First-principles data

Calculations on dissociative ionization of gaseous C2F5CH2OH to C2F5⁺ + CH2OH + 2e⁻ by electron impact (parent molecule: 2,2,3,3,3-pentafluoro-1-propanol) with PBE0-D3(BJ)//ωB97X-D3(BJ) yield a thermodynamic threshold energy at 0 K of 13.01 eV.
Calculations on the gas-phase dissociative electron attachment e⁻ + Ga(EtCp) → Ga + EtCp⁻ with r2SCAN-D4//ωB97X-D3(BJ) (remark: not checked against measurements) yield a thermodynamic threshold energy at 0 K of 1.90 eV.
Calculations on the gas-phase dissociative electron attachment e⁻ + SiCl(OMe)3 → Si(OMe)3⁻ + Cl with PBE0-D3(BJ)//ωB97X-D3(BJ) (remark: not checked against measurements) yield a thermodynamic threshold energy at 0 K of 3.75 eV.
With CCSD(T)//ωB97X-D3(BJ), we obtain for the gas-phase dissociative ionization e⁻ + HfF(OH)2 → Hf(OH)2 + F⁺ + 2 e⁻ (remark: not checked against measurements) a thermodynamic threshold energy at 0 K of 23.89 eV.
Calculations on the gas-phase dissociative ionization e⁻ + Si(OH)2(OMe)2 → Si(OH)2(OMe)⁺ + OCH3 + 2 e⁻ with B2GP-PLYP-D3(BJ)//ωB97X-D3(BJ) (remark: not checked against measurements) yield a thermodynamic threshold energy at 0 K of 11.71 eV.
Calculations on the gas-phase dissociative ionization e⁻ + PMe2(iPr) → PMe2 + iPr⁺ + 2 e⁻ with B2GP-PLYP-D3(BJ)//ωB97X-D3(BJ) (remark: not checked against measurements) yield a thermodynamic threshold energy at 0 K of 10.16 eV.
Calculations on the gas-phase ion-pair formation e⁻ + AlMe2(OH) → AlMe(OH)⁺ + CH3⁻ + e⁻ with PBE0-D3(BJ)//ωB97X-D3(BJ) (remark: not checked against measurements) yield a thermodynamic threshold energy at 0 K of 10.12 eV.
Calculations on the gas-phase ion-pair formation e⁻ + GaMe(SiMe3) → GaMe⁺ + SiMe3⁻ + e⁻ with B2GP-PLYP-D3(BJ)//ωB97X-D3(BJ) (remark: not checked against measurements) yield a thermodynamic threshold energy at 0 K of 8.26 eV.
Calculations on the process HfF2Cl2(g) + e⁻ → HfF2Cl(g) + Cl⁺(g) + 2e⁻ with ωB97M-V//ωB97X-D3(BJ) (remark: not checked against measurements) yield a thermodynamic threshold energy at 0 K of 18.28 eV.
With CCSD(T)//ωB97X-D3(BJ), we obtain for dissociative electron attachment to gas-phase SiHFI yielding SiHI⁻ + F (remark: not checked against measurements) a thermodynamic threshold energy at 0 K of 3.54 eV.
Calculations on the gas-phase dissociative electron attachment e⁻ + AlMe → Al⁻ + CH3 with ωB97M-V//ωB97X-D3(BJ) (remark: not checked against measurements) yield a thermodynamic threshold energy at 0 K of 2.80 eV.
With r2SCAN-D4//ωB97X-D3(BJ), we obtain for the gas-phase dissociative ionization e⁻ + Ta(NtBu)H2 → Ta(NtBu)H + H⁺ + 2 e⁻ (remark: not checked against measurements; a ground state's spin is unsure; lacks the spin-orbit correction) a thermodynamic threshold energy at 0 K of 16.92 eV.
With ωB97M-V//ωB97X-D3(BJ), we obtain for the gas-phase dissociative electron attachment e⁻ + Si(OMe)3(OPh) → Si(OMe)2(OPh) + OCH3⁻ (remark: not checked against measurements) a thermodynamic threshold energy at 0 K of 3.90 eV.
With ωB97M-V//ωB97X-D3(BJ), we obtain for the gas-phase ion-pair formation e⁻ + Ge(vinyl) → Ge⁺ + C2H3⁻ + e⁻ (remark: not checked against measurements) a thermodynamic threshold energy at 0 K of 9.97 eV.
With CCSD(T)//ωB97X-D3(BJ), we obtain for the I⁻ + MoI2⁺ ion-pair channel of gas-phase MoI3 under electron impact (remark: not checked against measurements) a thermodynamic threshold energy at 0 K of 7.68 eV.
Calculations on the gas-phase dissociative ionization e⁻ + ZrClBr2 → ZrBr2 + Cl⁺ + 2 e⁻ with CCSD(T)//ωB97X-D3(BJ) (remark: not checked against measurements) yield a thermodynamic threshold energy at 0 K of 18.15 eV.